Computed values

CrAsO4 (I41md), gap: HSE06, wavelength: 589, thickness: 500
functional: r2SCAN with independent particles and HSE06's gap, at 589 nm
n at 589 nm (for ħω < direct E<sub>g</sub>): 2.19
birefringence Δn at 589 nm for a photon energy below the direct gap: 0.177

rhombohedral CaBa<sub>4</sub>S<sub>5</sub> (R-3m, rhombohedral), gap: HSE06, wavelength: 589, thickness: 500
functional: r2SCAN+rVV10 with independent particles and HSE06's gap, at 589 nm
n at 589 nm (for ħω < direct E<sub>g</sub>): 2.21
birefringence Δn at 589 nm for a photon energy below the direct gap: 0.009

LiBO2 (I-42d), gap: G0W0, wavelength: 589, thickness: 500
functional: r2SCAN with independent particles and G0W0's gap, at 589 nm
n at 589 nm (for ħω < direct E<sub>g</sub>): 1.61
birefringence Δn at 589 nm for a photon energy below the direct gap: 0.008

hexagonal ScHCl<sub>2</sub> (P6<sub>3</sub>/mmc, hexagonal), gap: HSE06, wavelength: 589, thickness: 500
functional: r2SCAN+rVV10 with independent particles and HSE06's gap, at 589 nm
n at 589 nm (for ħω < direct E<sub>g</sub>): 2.18
birefringence Δn at 589 nm for a photon energy below the direct gap: 0.196

orthorhombic SrSnO3 (Pnma), gap: G0W0, wavelength: 589, thickness: 500
functional: r2SCAN+rVV10 with independent particles and G0W0's gap, at 589 nm
n at 589 nm (for ħω < direct E<sub>g</sub>): 1.92
birefringence Δn at 589 nm for a photon energy below the direct gap: 0.011

rhombohedral ScKSe<sub>2</sub> (R-3m, rhombohedral), gap: HSE06, wavelength: 589, thickness: 500
functional: r2SCAN+rVV10 with independent particles and HSE06's gap, at 589 nm
n at 589 nm (for ħω < direct E<sub>g</sub>): 2.57
birefringence Δn at 589 nm for a photon energy below the direct gap: 0.264

rhombohedral LaRbO<sub>2</sub> (R-3m, rhombohedral), gap: HSE06, wavelength: 589, thickness: 500
functional: r2SCAN with independent particles and HSE06's gap, at 589 nm
n at 589 nm (for ħω < direct E<sub>g</sub>): 1.88
birefringence Δn at 589 nm for a photon energy below the direct gap: 0.088

monoclinic FeCoLiO<sub>3</sub> (C2/m, monoclinic), gap: HSE06, wavelength: 589, thickness: 500
functional: r2SCAN+U with independent particles and HSE06's gap, at 589 nm
n at 589 nm (for ħω < direct E<sub>g</sub>): 2.31
birefringence Δn at 589 nm for a photon energy below the direct gap: 0.104

Pb2HgF6 (P31c), gap: HSE06, wavelength: 589, thickness: 500
functional: PBEsol with independent particles and HSE06's gap, at 589 nm
n at 589 nm (for ħω < direct E<sub>g</sub>): 1.97
birefringence Δn at 589 nm for a photon energy below the direct gap: 0.020

cubic CaH<sub>2</sub> (Fm-3m, cubic), gap: HSE06, wavelength: 589, thickness: 500
functional: r2SCAN+rVV10 with independent particles and HSE06's gap, at 589 nm
n at 589 nm (for ħω < direct E<sub>g</sub>): 1.93
birefringence Δn at 589 nm for a photon energy below the direct gap: 0.000

orthorhombic WSb<sub>2</sub>O<sub>6</sub> (Fmm2, orthorhombic), gap: HSE06, wavelength: 589, thickness: 500
functional: r2SCAN+D4 with independent particles and HSE06's gap, at 589 nm
n at 589 nm (for ħω < direct E<sub>g</sub>): 2.33
birefringence Δn at 589 nm for a photon energy below the direct gap: 0.093

Li2SrMg(PO4)2 (P-3), gap: HSE06, wavelength: 589, thickness: 500
functional: r2SCAN with independent particles and HSE06's gap, at 589 nm
n at 589 nm (for ħω < direct E<sub>g</sub>): 1.65
birefringence Δn at 589 nm for a photon energy below the direct gap: 0.000

monoclinic NbCuO<sub>3</sub> (C2/m, monoclinic), gap: HSE06, wavelength: 589, thickness: 500
functional: r2SCAN with independent particles and HSE06's gap, at 589 nm
n at 589 nm (for ħω < direct E<sub>g</sub>): 2.60
birefringence Δn at 589 nm for a photon energy below the direct gap: 0.297

monoclinic KGeCl<sub>3</sub> (P2<sub>1</sub>/m, monoclinic), gap: G0W0, wavelength: 589, thickness: 500
functional: r2SCAN with independent particles and G0W0's gap, at 589 nm
n at 589 nm (for ħω < direct E<sub>g</sub>): 1.73
birefringence Δn at 589 nm for a photon energy below the direct gap: 0.082

SrPb2TeO6 (R-3), gap: HSE06, wavelength: 589, thickness: 500
functional: r2SCAN with independent particles and HSE06's gap, at 589 nm
n at 589 nm (for ħω < direct E<sub>g</sub>): 2.19
birefringence Δn at 589 nm for a photon energy below the direct gap: 0.043

hexagonal GaLuO<sub>3</sub> (P6<sub>3</sub>/mmc, hexagonal), gap: HSE06, wavelength: 589, thickness: 500
functional: r2SCAN with independent particles and HSE06's gap, at 589 nm
n at 589 nm (for ħω < direct E<sub>g</sub>): 1.96
birefringence Δn at 589 nm for a photon energy below the direct gap: 0.025

tetragonal FeCsO<sub>2</sub> (I-42d, tetragonal), gap: own, wavelength: 589, thickness: 500
functional: r2SCAN+U with independent particles and r2SCAN+U's gap, at 589 nm
n at 589 nm (for ħω < direct E<sub>g</sub>): 2.09
birefringence Δn at 589 nm for a photon energy below the direct gap: 0.040

rhombohedral Er<sub>4</sub>Ba<sub>3</sub>O<sub>9</sub> (R3, rhombohedral), gap: HSE06, wavelength: 589, thickness: 500
functional: PBE with independent particles and HSE06's gap, at 589 nm
remark: 4f levels left out
n at 589 nm (for ħω < direct E<sub>g</sub>): 2.01
birefringence Δn at 589 nm for a photon energy below the direct gap: 0.026

orthorhombic LiNaSi<sub>3</sub>O<sub>7</sub> (C222<sub>1</sub>, orthorhombic), gap: HSE06, wavelength: 589, thickness: 500
functional: r2SCAN with independent particles and HSE06's gap, at 589 nm
n at 589 nm (for ħω < direct E<sub>g</sub>): 1.53
birefringence Δn at 589 nm for a photon energy below the direct gap: 0.003

M-type TaLuO<sub>4</sub> (C2/c, monoclinic), gap: HSE06, wavelength: 589, thickness: 500
functional: r2SCAN with independent particles and HSE06's gap, at 589 nm
n at 589 nm (for ħω < direct E<sub>g</sub>): 2.10
birefringence Δn at 589 nm for a photon energy below the direct gap: 0.104

rhombohedral LaKO<sub>2</sub> (R-3m, rhombohedral), gap: HSE06, wavelength: 589, thickness: 500
functional: r2SCAN with independent particles and HSE06's gap, at 589 nm
n at 589 nm (for ħω < direct E<sub>g</sub>): 1.87
birefringence Δn at 589 nm for a photon energy below the direct gap: 0.100

RbGeH3 (Pnma), gap: HSE06, wavelength: 589, thickness: 500
functional: r2SCAN+rVV10 with independent particles and HSE06's gap, at 589 nm
n at 589 nm (for ħω < direct E<sub>g</sub>): 1.99
birefringence Δn at 589 nm for a photon energy below the direct gap: 0.055

scheelite-type W<sub>2</sub>LaNaO<sub>8</sub> (I-4, tetragonal), gap: HSE06, wavelength: 589, thickness: 500
functional: r2SCAN with independent particles and HSE06's gap, at 589 nm
n at 589 nm (for ħω < direct E<sub>g</sub>): 2.01
birefringence Δn at 589 nm for a photon energy below the direct gap: 0.038

Lu2ZrO3F4 (C2), gap: HSE06, wavelength: 589, thickness: 500
functional: r2SCAN with independent particles and HSE06's gap, at 589 nm
n at 589 nm (for ħω < direct E<sub>g</sub>): 1.85
birefringence Δn at 589 nm for a photon energy below the direct gap: 0.062